compound	space group	system	theory	E$_{form}$ [eV per atom]
spinel MgRh2O4	Fd-3m	-	r²SCAN	-1.50
orthorhombic AgGaTeSe	I2$_1$2$_1$2$_1$	-	r2SCAN+rVV10	-0.40
cubic Zn$_2$Ti$_3$O$_8$	P4$_3$32	-	r²SCAN	-2.82
Ta5C4	I4/m	no spin	r²SCAN	-0.69
Ni7Zn	Fm-3m	-	r²SCAN	-0.05
rhombohedral MgScGaO$_4$	R3m	-	r²SCAN	-2.95
triclinic Hf$_{16}$O$_{31}$(CO)	P1	spin polarisation off	r²SCAN	-3.58
monoclinic Zn$_{11}$ZrMo$_{12}$O$_{48}$	C2	-	r2SCANh	-2.03